Simulation summary

Within r2SCAN, the (016) face of Y2CrNiSi4 (Pmmn) is found to have a WF of 4.11 eV.